First-principles data

We ran r²SCAN shifted to the HSE06 gap on RhSbO4 (space group Pnc2, orthorhombic) and found that its theoretical blueshift of the absorption onset from the bandgap is 0.20 eV, its lowest photon energy with direct absorption coefficient α_dir ≥ 10 μm⁻¹ is 3.02 eV, its coefficient of direct absorption for 589 nm light is 0.00 per μm and its maximum theoretical PV efficiency for a 0.5-micrometer-thick absorber (direct absorption only) is 9.0 %.
When Na2TlPbCl6 (space group R3, rhombohedral) is calculated with r²SCAN+rVV10 shifted to the HSE06 gap, the theoretical blueshift of the absorption onset from the bandgap is 0.12 eV, the lowest photon energy with direct absorption coefficient α_dir ≥ 10 μm⁻¹ is 0.92 eV, the coefficient of direct absorption for 589 nm light is 3.1 per μm and the maximum theoretical PV efficiency for a 0.5-micrometer-thick absorber (direct absorption only) is 9.1 %.
We ran r²SCAN+U+rVV10 shifted to the HSE06 gap on Ti6CBr12 (space group P-1, triclinic) and found that its theoretical blueshift of the absorption onset from the bandgap is 0.01 eV, its lowest photon energy with direct absorption coefficient α_dir ≥ 10 μm⁻¹ is 1.80 eV, its coefficient of direct absorption for 589 nm light is 0.77 per μm and its maximum theoretical PV efficiency for a 0.5-micrometer-thick absorber (direct absorption only) is 24.9 %.
When BiCO3 (space group R-3m, rhombohedral) is calculated with r²SCAN shifted to the HSE06 gap + spin-orbit coupling, the theoretical blueshift of the absorption onset from the bandgap is 0.20 eV, the lowest photon energy with direct absorption coefficient α_dir ≥ 10 μm⁻¹ is 2.60 eV, the coefficient of direct absorption for 589 nm light is 0.00 per μm and the maximum theoretical PV efficiency for a 0.5-micrometer-thick absorber (direct absorption only) is 15.4 %.
We ran r²SCAN shifted to the HSE06 gap on Cs2AgF8 (space group C2/m) and found that its theoretical blueshift of the absorption onset from the bandgap is 0.04 eV, its lowest photon energy with direct absorption coefficient α_dir ≥ 10 μm⁻¹ is 1.78 eV, its coefficient of direct absorption for 589 nm light is 14 per μm and its maximum theoretical PV efficiency for a 0.5-micrometer-thick absorber (direct absorption only) is 28.9 %.
We ran r²SCAN shifted to the HSE06 gap on Na3LiPb3O8 (space group R-3m, rhombohedral) and found that its theoretical blueshift of the absorption onset from the bandgap is 0.49 eV, its lowest photon energy with direct absorption coefficient α_dir ≥ 10 μm⁻¹ is 3.52 eV, its coefficient of direct absorption for 589 nm light is 0.00 per μm and its maximum theoretical PV efficiency for a 0.5-micrometer-thick absorber (direct absorption only) is 8.5 %.
When SrBiBS4 (space group P21/m) is calculated with r²SCAN shifted to the HSE06 gap, the theoretical blueshift of the absorption onset from the bandgap is 0.19 eV, the lowest photon energy with direct absorption coefficient α_dir ≥ 10 μm⁻¹ is 2.98 eV, the coefficient of direct absorption for 589 nm light is 0.00 per μm and the maximum theoretical PV efficiency for a 0.5-micrometer-thick absorber (direct absorption only) is 9.4 %.
When Ba(NH3)2Se2 (space group P-1) is calculated with r²SCAN+rVV10 shifted to the HSE06 gap, the theoretical blueshift of the absorption onset from the bandgap is 0.36 eV, the lowest photon energy with direct absorption coefficient α_dir ≥ 10 μm⁻¹ is 4.99 eV, the coefficient of direct absorption for 589 nm light is 0.00 per μm and the maximum theoretical PV efficiency for a 0.5-micrometer-thick absorber (direct absorption only) is 5.6 %.
We ran r²SCAN shifted to the HSE06 gap + spin-orbit coupling on Bi3SbSe6 (space group P21/m, monoclinic) and found that its theoretical blueshift of the absorption onset from the bandgap is 0.07 eV, its lowest photon energy with direct absorption coefficient α_dir ≥ 10 μm⁻¹ is 1.31 eV, its coefficient of direct absorption for 589 nm light is 39 per μm and its maximum theoretical PV efficiency for a 0.5-micrometer-thick absorber (direct absorption only) is 27.9 %.
We ran r²SCAN+rVV10 shifted to the HSE06 gap on C13H13N5O6 (space group P-1, triclinic) and found that its theoretical blueshift of the absorption onset from the bandgap is 0.05 eV, its lowest photon energy with direct absorption coefficient α_dir ≥ 10 μm⁻¹ is 3.12 eV, its coefficient of direct absorption for 589 nm light is 0.00 per μm and its maximum theoretical PV efficiency for a 0.5-micrometer-thick absorber (direct absorption only) is 2.7 %.
We ran r²SCAN shifted to the HSE06 gap on HgPdF5 (space group C2/c, monoclinic) and found that its theoretical blueshift of the absorption onset from the bandgap is 0.24 eV, its lowest photon energy with direct absorption coefficient α_dir ≥ 10 μm⁻¹ is 2.85 eV, its coefficient of direct absorption for 589 nm light is 0.00 per μm and its maximum theoretical PV efficiency for a 0.5-micrometer-thick absorber (direct absorption only) is 12.7 %.
When TlFe2Br8 (space group C2/m, monoclinic) is calculated with r²SCAN+U+rVV10 shifted to the HSE06 gap, the theoretical blueshift of the absorption onset from the bandgap is 0.03 eV, the lowest photon energy with direct absorption coefficient α_dir ≥ 10 μm⁻¹ is 1.73 eV, the coefficient of direct absorption for 589 nm light is 23 per μm and the maximum theoretical PV efficiency for a 0.5-micrometer-thick absorber (direct absorption only) is 21.3 %.
We ran r²SCAN+U shifted to the HSE06 gap on Co3V(PO4)4 (space group Pm, monoclinic) and found that its theoretical blueshift of the absorption onset from the bandgap is 0.21 eV, its lowest photon energy with direct absorption coefficient α_dir ≥ 10 μm⁻¹ is 1.66 eV, its coefficient of direct absorption for 589 nm light is 2.7 per μm and its maximum theoretical PV efficiency for a 0.5-micrometer-thick absorber (direct absorption only) is 23.9 %.
When La2MnFeO6 (space group P-1, triclinic) is calculated with r²SCAN+U shifted to the HSE06 gap, the theoretical blueshift of the absorption onset from the bandgap is 1.04 eV, the lowest photon energy with direct absorption coefficient α_dir ≥ 10 μm⁻¹ is 2.20 eV, the coefficient of direct absorption for 589 nm light is 0.18 per μm and the maximum theoretical PV efficiency for a 0.5-micrometer-thick absorber (direct absorption only) is 8.4 %.
When LiBSe3 (space group P-1, triclinic) is calculated with r²SCAN shifted to the HSE06 gap, the theoretical blueshift of the absorption onset from the bandgap is 0.67 eV, the lowest photon energy with direct absorption coefficient α_dir ≥ 10 μm⁻¹ is 3.12 eV, the coefficient of direct absorption for 589 nm light is 0.00 per μm and the maximum theoretical PV efficiency for a 0.5-micrometer-thick absorber (direct absorption only) is 4.2 %.
We ran r²SCAN shifted to the HSE06 gap on LaY2PuO8 (space group Cmmm, orthorhombic) and found that its theoretical blueshift of the absorption onset from the bandgap is 0.03 eV, its lowest photon energy with direct absorption coefficient α_dir ≥ 10 μm⁻¹ is 3.11 eV, its coefficient of direct absorption for 589 nm light is 0.00 per μm and its maximum theoretical PV efficiency for a 0.5-micrometer-thick absorber (direct absorption only) is 14.6 %.
We ran r²SCAN shifted to the HSE06 gap on Cu2HgSiTeS3 (space group Cm, monoclinic) and found that its theoretical blueshift of the absorption onset from the bandgap is 0.09 eV, its lowest photon energy with direct absorption coefficient α_dir ≥ 10 μm⁻¹ is 2.33 eV, its coefficient of direct absorption for 589 nm light is 7.9 per μm and its maximum theoretical PV efficiency for a 0.5-micrometer-thick absorber (direct absorption only) is 29.7 %.
We ran r²SCAN shifted to the HSE06 gap on Li2YSbS4 (space group Imma, orthorhombic) and found that its theoretical blueshift of the absorption onset from the bandgap is 0.69 eV, its lowest photon energy with direct absorption coefficient α_dir ≥ 10 μm⁻¹ is 3.07 eV, its coefficient of direct absorption for 589 nm light is 0.00 per μm and its maximum theoretical PV efficiency for a 0.5-micrometer-thick absorber (direct absorption only) is 4.7 %.
When C12H11N3O2 (space group P-1, triclinic) is calculated with r²SCAN+rVV10 shifted to the HSE06 gap, the theoretical blueshift of the absorption onset from the bandgap is 0.02 eV, the lowest photon energy with direct absorption coefficient α_dir ≥ 10 μm⁻¹ is 3.79 eV, the coefficient of direct absorption for 589 nm light is 0.00 per μm and the maximum theoretical PV efficiency for a 0.5-micrometer-thick absorber (direct absorption only) is 0.7 %.
When K2CdSeS (space group P21/m) is calculated with r²SCAN+rVV10 shifted to the HSE06 gap, the theoretical blueshift of the absorption onset from the bandgap is 0.08 eV, the lowest photon energy with direct absorption coefficient α_dir ≥ 10 μm⁻¹ is 3.41 eV, the coefficient of direct absorption for 589 nm light is 0.00 per μm and the maximum theoretical PV efficiency for a 0.5-micrometer-thick absorber (direct absorption only) is 11.0 %.
When Ba3BiPu2O9 (space group P-3m1, trigonal) is calculated with r²SCAN shifted to the HSE06 gap, the theoretical blueshift of the absorption onset from the bandgap is 0.42 eV, the lowest photon energy with direct absorption coefficient α_dir ≥ 10 μm⁻¹ is 2.96 eV, the coefficient of direct absorption for 589 nm light is 0.00 per μm and the maximum theoretical PV efficiency for a 0.5-micrometer-thick absorber (direct absorption only) is 11.1 %.
We ran r²SCAN shifted to the HSE06 gap on Ti2ON2 (space group P1) and found that its theoretical blueshift of the absorption onset from the bandgap is 0.28 eV, its lowest photon energy with direct absorption coefficient α_dir ≥ 10 μm⁻¹ is 2.91 eV, its coefficient of direct absorption for 589 nm light is 0.30 per μm and its maximum theoretical PV efficiency for a 0.5-micrometer-thick absorber (direct absorption only) is 15.1 %.
When RbCeAuTe3 (space group Cmcm, orthorhombic) is calculated with r²SCAN+rVV10 shifted to the HSE06 gap, the theoretical blueshift of the absorption onset from the bandgap is 0.51 eV, the lowest photon energy with direct absorption coefficient α_dir ≥ 10 μm⁻¹ is 1.73 eV, the coefficient of direct absorption for 589 nm light is 27 per μm and the maximum theoretical PV efficiency for a 0.5-micrometer-thick absorber (direct absorption only) is 18.9 %.
When Li2TaO3 (space group C2/m, monoclinic) is calculated with r²SCAN shifted to the HSE06 gap, the theoretical blueshift of the absorption onset from the bandgap is 0.57 eV, the lowest photon energy with direct absorption coefficient α_dir ≥ 10 μm⁻¹ is 2.07 eV and the maximum theoretical PV efficiency for a 0.5-micrometer-thick absorber (direct absorption only) is 13.3 %.
When Ba3Sb2 (space group P-3m1) is calculated with r²SCAN+rVV10 shifted to the HSE06 gap, the theoretical blueshift of the absorption onset from the bandgap is 0.51 eV, the lowest photon energy with direct absorption coefficient α_dir ≥ 10 μm⁻¹ is 1.61 eV, the coefficient of direct absorption for 589 nm light is 14 per μm and the maximum theoretical PV efficiency for a 0.5-micrometer-thick absorber (direct absorption only) is 13.8 %.
When CsAgMoBr6 (space group C2, monoclinic) is calculated with r²SCAN+U+rVV10 shifted to the HSE06 gap, the theoretical blueshift of the absorption onset from the bandgap is 0.04 eV, the lowest photon energy with direct absorption coefficient α_dir ≥ 10 μm⁻¹ is 1.32 eV, the coefficient of direct absorption for 589 nm light is 4.3 per μm and the maximum theoretical PV efficiency for a 0.5-micrometer-thick absorber (direct absorption only) is 24.8 %.
We ran r²SCAN shifted to the HSE06 gap on Na3AgSn2O6 (space group C2/m, monoclinic) and found that its theoretical blueshift of the absorption onset from the bandgap is 1.22 eV, its lowest photon energy with direct absorption coefficient α_dir ≥ 10 μm⁻¹ is 4.62 eV, its coefficient of direct absorption for 589 nm light is 0.00 per μm and its maximum theoretical PV efficiency for a 0.5-micrometer-thick absorber (direct absorption only) is 3.3 %.
When C26H30N4S4 (space group P-1) is calculated with r²SCAN+rVV10 shifted to the HSE06 gap, the theoretical blueshift of the absorption onset from the bandgap is 0.01 eV, the lowest photon energy with direct absorption coefficient α_dir ≥ 10 μm⁻¹ is 2.61 eV, the coefficient of direct absorption for 589 nm light is 0.00 per μm and the maximum theoretical PV efficiency for a 0.5-micrometer-thick absorber (direct absorption only) is 9.3 %.
When Sr2MgZn2Sn2(PO4)4 (space group P1, triclinic) is calculated with r²SCAN shifted to the HSE06 gap, the theoretical blueshift of the absorption onset from the bandgap is 0.18 eV, the lowest photon energy with direct absorption coefficient α_dir ≥ 10 μm⁻¹ is 2.77 eV, the coefficient of direct absorption for 589 nm light is 0.00 per μm and the maximum theoretical PV efficiency for a 0.5-micrometer-thick absorber (direct absorption only) is 7.1 %.
When CuSc2InS4 (space group Cmcm, orthorhombic) is calculated with r²SCAN shifted to the HSE06 gap, the theoretical blueshift of the absorption onset from the bandgap is 0.45 eV, the lowest photon energy with direct absorption coefficient α_dir ≥ 10 μm⁻¹ is 2.51 eV, the coefficient of direct absorption for 589 nm light is 4.4 per μm and the maximum theoretical PV efficiency for a 0.5-micrometer-thick absorber (direct absorption only) is 17.2 %.
When Ca2ScUS6 (space group P21/c) is calculated with r²SCAN shifted to the HSE06 gap, the theoretical blueshift of the absorption onset from the bandgap is 0.54 eV, the lowest photon energy with direct absorption coefficient α_dir ≥ 10 μm⁻¹ is 3.23 eV, the coefficient of direct absorption for 589 nm light is 0.00 per μm and the maximum theoretical PV efficiency for a 0.5-micrometer-thick absorber (direct absorption only) is 4.9 %.
When Ag8GeTe6 (space group Pmn21) is calculated with r²SCAN+rVV10 shifted to the HSE06 gap, the theoretical blueshift of the absorption onset from the bandgap is 0.44 eV, the lowest photon energy with direct absorption coefficient α_dir ≥ 10 μm⁻¹ is 2.09 eV, the coefficient of direct absorption for 589 nm light is 10 per μm and the maximum theoretical PV efficiency for a 0.5-micrometer-thick absorber (direct absorption only) is 18.7 %.